Q: What does r²SCAN give for Ca2RhAl3 [P63/mmc]?
A: The wavelength at the reflectance minimum is 530 nm and the reflectivity at the dip is 52 %.

Task: estimate the r²SCAN+U result for V2O3F [Cmcm].
Answer: theoretical energy band gap 0.57 eV

Task: estimate the r²SCAN result for SrCuAl [P4/nmm].
Answer: Sr-4d N(E_F) per eV per Sr atom 0.73, Cu-3d N(E_F) per eV per Cu atom 0.10 and Al-3p N(E_F) per eV per Al atom 0.56

Task: estimate the r²SCAN result for Ta2FePd9 [P4/mmm].
Answer: total magnetic moment per atom 0.00 μB/atom

Q: What does r²SCAN+U+rVV10 shifted to the HSE06 gap give for trigonal CoS2O6F2 [P-3]?
A: The direct absorption onset at α = 1 μm⁻¹ is 6.07 eV, the theoretical onset energy in excess of the band gap E_g is 1.16 eV, the direct absorption onset at α = 10 μm⁻¹ is 6.84 eV, the 589 nm absorption coefficient due to k-conserving transitions is 0.00 per μm and the limiting efficiency of a 0.5-micrometre-thick solar cell based on the direct absorption spectrum is 0.0 %.

Task: estimate the r²SCAN+U+rVV10 result for RbAg2MnBr6 [P1].
Answer: number of electrons in occupied 4p states per Rb atom 6.0, barycentre of the filled part of the Rb 4p band referenced to the Fermi energy -9.95 eV, number of electrons in occupied 4d states per Ag atom 9.8, barycentre of the filled part of the Ag 4d band referenced to the Fermi energy -3.09 eV, number of electrons in occupied 3d states per Mn atom 5.2 and barycentre of the filled part of the Mn 3d band referenced to the Fermi energy -3.67 eV

Q: What does r²SCAN shifted to the HSE06 gap give for Cs2Zn(N3)4 [Pca21]?
A: The long-wavelength limit of the optical refractive index n_∞ is 1.76, the electronic part of the relative permittivity (ε_el) is 3.11, the real refractive index (589 nm) is 1.80, the long-wavelength refractive-index anisotropy is 0.351, the birefringence value (Δn) at λ = 589 nm is 0.384 and the Abbe coefficient is 27.

Q: What does r²SCAN give for ScAl3 [I4/mmm]?
A: The average volume per atom is 17.3 Å^3/atom.

Task: estimate the r²SCAN result for monoclinic HfTaN [C2/m].
Answer: average volume per atom 14.3 Å^3/atom

Q: What does r²SCAN give for tetragonal Y2MgPd3Al4 [P-4m2]?
A: The mean Y Bader volume is 16.5 Å³, the mean Mg Bader volume is 6.5 Å³, the mean Pd Bader volume is 31.8 Å³ and the mean Al Bader volume is 14.0 Å³.

Q: What does r²SCAN+rVV10 give for rhombohedral K3Na3PbI8 [R-3m]?
A: The number of electrons in occupied 3p states per K atom is 6.0, the VBM-referenced center of mass of the occupied K 3p partial DOS is -12.78 eV, the number of electrons in occupied 6s states per Pb atom is 2.0, the VBM-referenced center of mass of the occupied Pb 6s partial DOS is -6.63 eV, the number of electrons in occupied 6p states per Pb atom is 1.6 and the number of electrons in occupied 5p states per I atom is 5.6.

Task: estimate the r²SCAN result for monoclinic Li2PuSbSe4 [P2/m].
Answer: energy above the hull (EAH) 12 meV/atom, atomization energy per atom 3.61 eV per atom, calculated density 6.04 g/cc and spin-orbit-corrected formation energy per atom -1.211 eV per atom